{"formula": "β-magnesium chloride", "xc": "PBE+D4", "compression modulus [GPa]": 25}
{"formula": "WMoO6", "sg": "Pm", "xc": "rVV10", "compression modulus [GPa]": 65}
{"formula": "ordered Cs₀.₇₅Rb₀.₂₅Cl", "sg": "Im3̄m, cubic", "xc": "DFT (PBEsol)", "compression modulus [GPa]": 19}
{"formula": "CoPtSi2", "sg": "Pmc21", "xc": "SevenNet-l3i5 (machine-learned potential)", "compression modulus [GPa]": 168}
{"formula": "Hf₂ZrSi₃N₈", "sg": "P1, triclinic", "xc": "PET-OMat-S (machine-learned potential)", "compression modulus [GPa]": 157}
{"formula": "titanium palladium silicide (Ti₃PdSi₄)", "sg": "Pm, monoclinic", "xc": "MACE-MPA-0 (machine-learned potential)", "compression modulus [GPa]": 123}
{"formula": "Mg4AlSb", "sg": "R-3m", "xc": "PET-MAD-S 1.6 (machine-learned potential)", "compression modulus [GPa]": 44}
{"formula": "intermetallic Nb₃Bi", "sg": "Pm3̄n, cubic", "xc": "DFT (PBEsol)", "compression modulus [GPa]": 174}
{"formula": "PdAgCuIn", "sg": "P3m1", "xc": "PET-OMat-S (machine-learned potential)", "compression modulus [GPa]": 91}
{"formula": "ordered CsI₀.₅Br₀.₅", "sg": "P4/mmm, tetragonal", "xc": "PET-OMat-S (machine-learned potential)", "compression modulus [GPa]": 9}
{"formula": "Ca2WMoO8", "sg": "I-4", "xc": "PET-OMat-S (machine-learned potential)", "compression modulus [GPa]": 74}
{"formula": "intermetallic NbNiAl₂", "sg": "I4̄m2, tetragonal", "xc": "DFT (PBEsol)", "compression modulus [GPa]": 152}